compound & space group & case & theory & computed band gap [eV] \\
\hline
IrPtNi$_{3}$Al$_{5}$ & P4mm, No. 99 & - & hybrid DFT (HSE06) & 0.00 \\
NiCu$_{2}$Al & I4/mmm, No. 139 & - & DFT-PBEsol & 0.00 \\
(100)-oriented Ga$_{2}$AlN$_{2}$P surface & Imm2, No. 44 & 5.1 Å film & HISS & 2.72 \\
Ge$_{4}$Se$_{3}$Te & P2$_{1}$/m, No. 11 & - & GW (G0W0 from PBEsol) & 0.91 \\
(110)-oriented Ag$_{2}$PdO$_{2}$ surface & C2/m, No. 12 & 5.6 Å film & GW (G0W0 from r2SCAN) & 1.09 \\
La3CrAl3Ge2 & P-62m & (10-10) surface, 12.4 Å film & DFT-PBEsol & 0.00 \\
K$_{2}$HOBr & P2$_{1}$/m, No. 11 & - & hybrid DFT (HSE06) & 5.10 \\
(010)-oriented Sc$_{3}$AlN$_{4}$ surface & Pmmn, No. 59 & 11.1 Å film & HSE03 & 1.29 \\
Cu$_{8}$Si & I4/mmm, No. 139 & - & HSE12 & 0.00 \\
(101)-oriented Rh$_{5}$Zn surface & P4/mmm, No. 123 & 13.1 Å film & hybrid DFT (HSE06) & 0.00 \\
(101)-oriented NiAuIn$_{4}$ surface & P4/mmm, No. 123 & 14.6 Å film & HSE12 & 0.00 \\
(100)-oriented HfPd$_{4}$In$_{3}$ surface & I4/mmm, No. 139 & 6.9 Å film & hybrid DFT (HSE06) & 0.00 \\
(110)-oriented WPd$_{4}$Au surface & Pmmm, No. 47 & 9.1 Å film & r2SCAN+D3(BJ)-ATM+SOC & 0.00 \\
(110)-oriented Sc$_{4}$PS$_{4}$ surface & I4/m, No. 87 & 11.5 Å film & HSEsol & 0.00 \\
La$_{6}$AlSb$_{2}$ & - & (10$\bar{1}$0)-oriented film, about 7 Å thick (on the ordered crystal's own axes) & DFT-PBEsol & 0.00 \\
PtPdSe$_{4}$ & C2/m, No. 12 & - & rev-vdW-DF2 & 0.00 \\
PtAu4Cu5 & P4/mmm & - & hybrid DFT (HSE06) & 0.00 \\
(110)-oriented NbRuRhAl surface & P4mm, No. 99 & 4.2 Å film & hybrid DFT (HSE06) & 0.00 \\
Sc$_{3}$PdGa$_{2}$ & P4/mmm, No. 123 & - & hybrid DFT (HSE06) & 0.00 \\
TiFeP & P-62m & - & hybrid DFT (HSE06) & 0.00 \\
W$_{3}$Mo$_{2}$S$_{10}$ & Cm, No. 8 & - & HSE06+D3(BJ) & 1.47 \\
(110)-oriented Pt$_{8}$Ga surface & I4/mmm, No. 139 & 11.7 Å film & r2SCAN+SOC & 0.00 \\
(110)-oriented Y$_{2}$SbTe surface & P4/mmm, No. 123 & 15.3 Å film & r2SCAN+SOC & 0.00 \\
TiPdNiSn & F$\bar{4}$3m, No. 216 & - & r2SCAN+rVV10 & 0.00 \\